Task: estimate the r²SCAN result for Si (Fd-3m) substitutionally doped with 1.5×10²¹ cm⁻³ Sb (3.12 at.%) (r2SCAN cell size and shape kept as before doping, periodically spaced neutral dopants, local point group -43m) (remark: not checked against measurements).
Answer: mean nearest-neighbor distance of Sb 2.560 Å, displacement of Sb from the lattice site 0.00 Å and mean nearest-neighbor distance of the replaced atom in the undoped host 2.357 Å

Task: estimate the r²SCAN result for antimony-doped germanium (Fd-3m) with a substitutional dopant concentration of 6.8×10²⁰ cm⁻³ (1.56 at.%) (r2SCAN cell size and shape kept as before doping, periodically spaced neutral dopants, local point group -43m) (remark: not checked against measurements).
Answer: mean nearest-neighbor distance of Sb 2.631 Å, displacement of Sb from the lattice site 0.00 Å and mean nearest-neighbor distance of the replaced atom in the undoped host 2.458 Å